According to r2SCAN+rVV10, Cd6GeTe8 in Imm2 has a B0 of 32 GPa.

At the r2SCAN+rVV10 level, CsRbAuTl2In4 in P4/nmm shows a B0 of 22 GPa.

At the r²SCAN level, SrPrAlO4 in I4mm shows a B0 of 165 GPa.

At the r²SCAN level, Rh2TlAs2 in I4/mmm shows a B0 of 59 GPa.

At the r²SCAN level, CsLi2AlO3 in Ama2 shows a B0 of 75 GPa.

At the r²SCAN level, MgAuGa in F-43m shows a B0 of 80 GPa.

According to r²SCAN, AlSiC2 in P-3m1 has a B0 of 198 GPa.

According to r2SCAN+rVV10, Li6Mg5Ni14Cu4Bi16 in R-3m has a B0 of 63 GPa.

At the r2SCAN+rVV10 level, cubic BaNbO3 shows a B0 of 190 GPa.

At the r²SCAN level, Ba3Si2O7 in C2/c shows a B0 of 70 GPa.

At the r²SCAN level, Sm6Ni16AlSi6 in Fm-3m shows a B0 of 135 GPa.

According to r²SCAN, LaYZr2S6 in P2_1/m has a B0 of 90 GPa.